Compound, Space group, System, Method, Calculated band gap [eV], experimental value
Ag₃In, P6₃/mmc, -, HSEsol+SOC, 0.0, -
SbO2At, Cmcm, -2% biaxial strain in the (001) plane, HSE06+D3(BJ), 0.0, -
La₂OSeF₂, R3̄m, -, HSE06, 3.7, -
LaCu₂HgSi, I4mm, lattice parameters set to LaZn₂HgSi values, optB86b-vdW, 0.0, -
Tl₂SCl₆, Immm, lattice parameters set to K₂SCl₆ values, HISS, 3.2, -
MgCd₅S₂Te₄, P3m1, at 1.5 GPa, GW (G₀W₀@r²SCAN), 1.2, -
LuScSi₂O₇, C2, -, vdW-DF-C09, 4.6, -
MgHg₄Se₄Te, I4̄m2, "ε_biax = +3.6% in the (001) plane, all other strains zero", r²SCAN, 0.0, -
BaCuSi, P6̄m2, -, SG4, 0.0, -
CdMn₂SnO₆, R3, -, HSE06, 2.1, -
K2CaIBr3, Cm, -, DD-RSH-CAM, 6.2, -
Ru₃Zn, P6̄m2, +1% (101̄0) biaxial strain, SCAN+rVV10, 0.0, -
LiFeZr₂O₆, R3, -, evGW0@r²SCAN, 4.7, -
SrLaZnIn, F4̄3m, lattice parameters set to CaLaZnIn values, HSE06, 0.0, -
alpha-arsenic(III) telluride, C2/m, -, CAM-B3LYP, 3.1, "band gap = 1.0 eV (monoclinic, 0 K)"
NbFe₂In, Fm3̄m, -, HSE06, 1.4, -